Computed values

## Nb3Mo3PtAl [R3]
DFT (PBEsol) results
wavenumber of the lowest-lying optical phonon at the Brillouin zone centre (negative if imaginary): 106.4 cm^-1

## Zn3Cd2In2S8 [F222], -2.4% (001) biaxial strain
DFT (PBEsol) results
wavenumber of the lowest-lying optical phonon at the Brillouin zone centre (negative if imaginary): 39.38 cm^-1

## BaPdGe3 [I4mm]
optB88-vdW results
wavenumber of the lowest-lying optical phonon at the Brillouin zone centre (negative if imaginary): 87.41 cm^-1

## MnIn2S2Se2 [P1], using the MnGa2S2Se2 cell parameters
r2SCAN meta-GGA results
wavenumber of the lowest-lying optical phonon at the Brillouin zone centre (negative if imaginary): 70.38 cm^-1